amorphous SiO2 on amorphous InGaZnO4 (model 2), O atom (bonded to 1 C at 1.24 Å and 1 Zn at 1.97 Å with an angle of 144°; bonded to the added C; 4.6 Å into the amorphous InGaZnO4 from the interface) at C on O's site with added F (charge +5; 4.4 Å into the amorphous InGaZnO4 from the interface) in a stack | HSE06 ΔSCF (remark: atoms' shifts narrowly missed their lab check; one small model of the interface; includes a wider rearrangement of the stack; an unsure alignment; atoms move off their sites) | O 1s core-level shift with respect to the mean binding energy in the interior of a-InGaZnO4 without the defect 2.60 eV
a-HfO2/a-Al2O3 stack, O atom (bonded to 3 Al at 1.76 to 1.89 Å; 2.3 Å from the defect's centre; 1.9 Å into the amorphous Al2O3 from the interface) at an O vacancy (charge 0; 0.1 Å into the amorphous Al2O3 from the interface) in a stack | r2SCAN ΔSCF on HSE06 geometries (remark: atoms' shifts narrowly missed their lab check; one small model of the interface; a lower structure may be missing) | EB(O 1s, with defect) − EB(O 1s, same atom without defect) -0.37 eV
Ga-Zn-O in the amorphous phase (Ga:Zn at. ratio 1:5), O atom (neighbours Zn at 1.88 Å (which has 3 O), Zn at 1.96 Å (4 O), Zn at 2.00 Å (4 O), Zn at 2.08 Å (4 O)), non-defective cell, melt-quench realization 4 | HSE06 ΔSCF on r2SCAN geometries (remark: not checked against measurements; a learned potential made the glass) | XPS chemical shift ΔEb of the O 1s level relative to its mean in the defect-free film 0.32 eV
zircon-type hafnium silicate, yttrium substitutional on hafnium adjacent to a hydrogen interstitial defect, charge 0, atom: O with 1 H at 0.99 Å, 1 Si at 1.69 Å, 1 Y at 2.35 Å and 1 Hf at 2.42 Å, 1.0 Å from the defect | PBEsol ΔSCF on r2SCAN geometries (remark: such values missed their lab check) | change in oxygen 1s binding energy from its perfect-crystal value 2.23 eV
m-HfO2(010) with TiN(001) top and bottom electrodes, O atom (bonded to 1 Si at 1.68 Å, 2 Hf at 2.18 to 2.26 Å and 1 Ti at 2.34 Å; bonded to the added Si; 2.3 Å into the monoclinic HfO2(010) from the electrode's outer plane) at Si on Hf's site (3.1 Å into the monoclinic HfO2(010) from the electrode's outer plane) in a stack | PBEsol ΔSCF on r2SCAN geometries (remark: atoms' shifts narrowly missed their lab check; one small model of the interface; the stack has a lower, rebuilt form; includes a wider rearrangement of the stack; the shift's zero is unsure by a few tenths of an eV) | O 1s binding energy minus its mean over atoms 3 to 5.5 Å from the metal in monoclinic HfO2(010) without the defect 1.38 eV | initial-state term of ΔEB(O 1s) relative to the mean EB at 3–5.5 Å from the metal in defect-free monoclinic HfO2(010) 1.06 eV | final-state part of the O 1s CLS vs. the mean line in pristine m-HfO2(010) at 3–5.5 Å from the metal 0.32 eV
In-Zn-O in the amorphous phase (In:Zn at. ratio 1:1), O atom (neighbours In at 2.02 Å (which has 5 O), In at 2.05 Å (5 O), Zn at 2.09 Å (5 O), Zn at 2.33 Å (5 O); 2.54 Å from the defect) at an O vacancy (charge +2; the missing O was bonded to 3 In and 1 Zn; nearest metals Zn at 1.8 Å, In at 2.5 Å, In at 2.7 Å, In at 2.7 Å and Zn at 3.0 Å) | LAK ΔSCF on r2SCAN geometries (remark: not checked against measurements; a learned potential made the glass; includes a lasting rearrangement of the glass; without the cell's charged background, about 0.2 eV higher per unit of positive charge) | XPS chemical shift ΔEb of the O 1s level relative to its mean in the defect-free film -0.51 eV
amorphous HfO2 on single-layer WS2, O atom (bonded to 4 Hf at 2.07 to 2.34 Å; 2.4 Å from the defect's centre; 6.1 Å into the amorphous HfO2 from the other interface) at an O vacancy (charge 0; 6.2 Å into the amorphous HfO2 from the interface) in a stack | PBEsol ΔSCF on HSE06+D3(BJ) geometries (remark: atoms' shifts narrowly missed their lab check; one small model of the interface) | EB(O 1s, with defect) − EB(O 1s, same atom without defect) -0.01 eV | O 1s chemical shift due to initial-state effects, relative to the same atom in the defect-free system 0.15 eV | final-state relaxation contribution to the O 1s BE shift vs. the same atom with no defect -0.16 eV
α-cristobalite SiO2(101) with 4.9 single silanols per nm², O atom (bonded to C and Hf; one of 4 alike) of intact adsorbed Hf(OEt)4, coverage 0.61 per nm² | HSE06 ΔSCF on r2SCAN+rVV10 geometries (remark: not checked against measurements; at best metastable, as a reacted form is lower) | core-level O 1s binding-energy shift (relative to O bonded to C and Hf in gaseous Hf(OEt)4, a mean over 4 such atoms) -0.07 eV